Calculated properties

[r2SCAN+U] VCeSbO6 (P-31c, trigonal): hole effective density of states (Nv) at 300 K = 1.6e+20 per cm³, ΔE to next VB (same spin) = 0.02 eV, energy separation between the spin-up and spin-down valence-band maxima = 2.14 eV
[r2SCAN+rVV10] PbLiRbBr4 (P21/m, monoclinic): energy offset between the first and second valence bands = 0.00 eV
[r²SCAN] CuNi2Ba (R-3m, rhombohedral): C11 = 177 GPa, C12 = 61.3 GPa, C13 = 23.0 GPa, C33 = 117 GPa, C44 = 8.6 GPa, C14 = 2.7 GPa
[r²SCAN] Al3PtZr3Si2 (P-62m, hexagonal): average volume of zirconium atoms by Bader partitioning = 14.9 Å³, average volume of platinum atoms by Bader partitioning = 31.9 Å³, average volume of aluminum atoms by Bader partitioning = 8.3 Å³, average volume of silicon atoms by Bader partitioning = 26.1 Å³
[r2SCAN shifted to the HSE06 gap] ReMgLi4O6 (C2, monoclinic): direct optical absorption onset E_onset at 10 μm⁻¹ = 1.77 eV, ideal solar cell efficiency for a 0.5 μm thick absorber with direct absorption only = 20.5 %
[r²SCAN] Mo4Sc2Si5 (Ibam, orthorhombic): colour parameter L* = 77, a* coordinate in CIELAB color space = 1, b* coordinate in CIELAB colour space = 1, chroma C* = 1
[r²SCAN] Pd2ZrO6 (P-31m): Pugh's ductility index (B/G) = 2.33, longitudinal elastic wave velocity (v_l) = 7.22 km s⁻¹, S-wave velocity V_S = 3.77 km s⁻¹, average elastic wave velocity v_m = 4.22 km s⁻¹, Θ_D = 560 K, glass limit of κ_lat = 1.6 W m-1 K-1
[r²SCAN] SnCuF6 (P-1, triclinic): C24 = -10.8 GPa, C25 = 1.1 GPa, C26 = -4.9 GPa, C34 = 13.5 GPa, C35 = -5.7 GPa, C36 = -5.1 GPa